We ran r2SCAN+rVV10 on a pseudomorphic Ti overlayer on Hf(0001) (3 atomic layers) (remark: the slab's magnetism may be an artefact) and found that its work function is 3.84 eV, its shortest distance from the first layer to substrate Hf is 2.96 Å, its magnitude of the top layer's Hirshfeld spin moment per atom is 1.31 μB and its top layer's d-band centre relative to the Fermi level is 1.06 eV.

We ran r2SCAN+rVV10 on one Ni atom on free-standing graphene with a single C vacancy, at 6% biaxial tension (where it lands, in a periodic sheet of 71 atoms) and found that its work function (on the atom's side) is 4.62 eV.

When an isolated 0.59 nm thick (101) slab of moly disilicide (MoSi2) in I4/mmm, #139 (6-atomic-layer slab, Si-terminated on both sides, unrelaxed spacing of 0.99 Å to the subsurface Mo layer, ordered F adlayer of 7.4 atoms/nm² on the top surface) is calculated with RPBE on rescaled r2SCAN geometries (remark: this method missed its lab check on elements' work functions), the work function (mean of the top and bottom faces) is 4.89 eV.

When V adatom on porous free-standing graphene lacking one six-atom ring, with 6 in-plane O atoms taking the place of the rim atoms (as adsorbed, periodic sheet model with 66 atoms) is calculated with r2SCAN+rVV10, the work function (on the atom's side) is 3.24 eV.

When an adlayer of CHC on Al-terminated γ-TiAl(110) (1.37 nm² cell) is calculated with rev-vdW-DF2 (remark: the surface itself rearranges; at best metastable in rev-vdW-DF2), the work function (11.7 per nm²) is 3.34 eV.

We ran rev-vdW-DF2 on an adlayer of CH on Ni/Si-terminated NiSi(010) (axes b < a < c) (1.16 nm² cell) (remark: the surface itself rearranges; lies above a mixture of thinner and denser layers in rev-vdW-DF2) and found that its work function (11.3 per nm²) is 4.00 eV and its mean Bader charge per adsorbate (11.3 per nm²) is -1.37 e.

When an isolated 0.67 nm thick (111) slab of iridium (Ir) in Fm-3m, #225 (3 atomic layers thick, top surface covered by an ordered hydrogen overlayer at 7.8 atoms nm⁻²) is calculated with PBEsol on rescaled r2SCAN geometries (remark: this method missed its lab check on elements' work functions), the work function (mean of the top and bottom faces) is 5.44 eV.

When CH3C overlayer on Mo(110) (1.12 nm² surface supercell) is calculated with rev-vdW-DF2 (remark: a forced packing, past saturation), the work function (11.6 per nm²) is 3.57 eV and the mean Bader charge per adsorbate (11.6 per nm²) is -0.79 e.

We ran r2SCAN+rVV10 on Fe adatom on porous free-standing graphene lacking one six-atom ring, with 6 in-plane N atoms taking the place of the rim atoms (as adsorbed, periodic sheet model with 66 atoms) and found that its work function (on the atom's side) is 4.02 eV.

When a pseudomorphic Pd overlayer on Hf(0001) (1 ML) is calculated with r2SCAN+rVV10 (remark: the slab's magnetism may be an artefact), the work function is 4.08 eV, the shortest distance from the first layer to substrate Hf is 2.69 Å, the magnitude of the top layer's Hirshfeld spin moment per atom is 0.00 μB and the top layer's d-band centre relative to the Fermi level is -2.57 eV.

When an adlayer of CH3 on Ru(10-11) (0.93 nm² cell) is calculated with rev-vdW-DF2, the work function (7.6 per nm²) is 3.92 eV, the mean Bader charge per adsorbate (7.6 per nm²) is -0.31 e, the work function (8.6 per nm²) is 3.79 eV, the mean Bader charge per adsorbate (8.6 per nm²) is -0.30 e, the work function (9.7 per nm²) is 4.17 eV and the mean Bader charge per adsorbate (9.7 per nm²) is -0.28 e.

When an adlayer of acac on Co/Si-terminated CoSi2(110) (1.62 nm² cell, acac: acetylacetonate) is calculated with rev-vdW-DF2, the work function (2.5 per nm²) is 3.96 eV, the mean Bader charge per adsorbate (2.5 per nm²) is -2.18 e, the work function (3.1 per nm²) is 3.33 eV, the mean Bader charge per adsorbate (3.1 per nm²) is -1.68 e, the work function (3.7 per nm²) is 2.98 eV and the mean Bader charge per adsorbate (3.7 per nm²) is -1.72 e.

We ran rev-vdW-DF2//r2SCAN+rVV10 on the clean Al(111) surface after uptake of 1.2 Cl atoms/nm² (surface unit cell of 0.83 nm²) (remark: r2SCAN+rVV10 missed its lab check on level shifts) and found that its work function is 4.87 eV and its change in work function from the unmodified surface is 0.62 eV.

We ran r2SCAN+rVV10 on a pseudomorphic Pd overlayer on Au(100) (2 atomic layers) and found that its work function is 5.10 eV, its shortest distance from the first layer to substrate Au is 2.80 Å, its Bader charge per atom of the first layer is 0.06 e, its magnitude of the top layer's Hirshfeld spin moment per atom is 0.28 μB and its top layer's d-band centre relative to the Fermi level is -1.58 eV.

We ran RPBE on rescaled r2SCAN geometries on an isolated 0.59 nm thick (001) slab of niobium monoarsenide (NbAs) in I4_1md, #109 (4 atomic planes, top and bottom surfaces differ, upper one terminated by Nb) (remark: this method missed its lab check on elements' work functions) and found that its work function (mean of the top and bottom faces) is 4.30 eV.

We ran PBEsol on rescaled r2SCAN geometries on an isolated [100] wire in vacuum, 0.79 nm in diameter, of titanium trialuminide (Al3Ti) in I4/mmm, #139 (D022 structure, 12 atoms per repeat, as Al9Ti3) (remark: this method missed its lab check on elements' work functions) and found that its work function is 3.84 eV.

We ran r2SCAN+rVV10 on a pseudomorphic Co overlayer on Nb(110) (1 ML) and found that its work function is 3.86 eV, its shortest distance from the first layer to substrate Nb is 2.53 Å, its Bader charge per atom of the first layer is -0.33 e, its magnitude of the top layer's Hirshfeld spin moment per atom is 1.79 μB and its top layer's d-band centre relative to the Fermi level is -1.59 eV.

We ran PBEsol on rescaled r2SCAN geometries on a free-standing 0.61 nm diameter [111] nanowire of Al3Sc in Pm-3m (12 atoms per repeat, as Al9Sc3) (remark: this method missed its lab check on elements' work functions) and found that its work function is 3.89 eV.

When an isolated 0.66 nm thick (0001) slab of niobium disilicide (NbSi2) in P6_222, #180 (number of atomic layers N = 3) is calculated with RPBE on rescaled r2SCAN geometries (remark: this method missed its lab check on elements' work functions), the work function is 3.91 eV.

When a pseudomorphic Mg overlayer on Zr(0001) (1 ML) is calculated with r2SCAN+rVV10 (remark: the slab's magnetism may be an artefact), the work function is 4.17 eV, the shortest distance from the first layer to substrate Zr is 3.23 Å and the magnitude of the top layer's Hirshfeld spin moment per atom is 0.00 μB.

We ran rev-vdW-DF2 on an adlayer of CHC on Cu(111) (0.9 nm² cell) (remark: at best metastable in rev-vdW-DF2) and found that its work function (10.0 per nm²) is 3.25 eV and its mean Bader charge per adsorbate (10.0 per nm²) is -0.46 e.

We ran rev-vdW-DF2 on an adlayer of MoCp on Si-terminated Mo3Si(110) (2.03 nm² surface supercell) and found that its work function (0.5 per nm²) is 4.35 eV, its mean Bader charge per adsorbate (0.5 per nm²) is 0.32 e, its work function (1.0 per nm²) is 4.11 eV, its mean Bader charge per adsorbate (1.0 per nm²) is 0.28 e, its work function (1.5 per nm²) is 3.94 eV and its mean Bader charge per adsorbate (1.5 per nm²) is 0.26 e.

We ran rev-vdW-DF2 on SiF adlayer on Si-terminated Mo5Si3(110) (1.01 nm² surface supercell) (remark: at best metastable in rev-vdW-DF2) and found that its work function (10.9 per nm²) is 6.32 eV, its mean Bader charge per adsorbate (10.9 per nm²) is -0.02 e, its work function (12.9 per nm²) is 6.70 eV and its mean Bader charge per adsorbate (12.9 per nm²) is 0.00 e.

We ran r²SCAN on an isolated [111] wire in vacuum, 0.57 nm in diameter, of IrAl in Pm-3m, #221 (10 atoms per unit cell, composition Al5Ir5) (remark: this method missed its lab check on elements' work functions; counted from a Fermi level inside its gap) and found that its work function is 4.76 eV.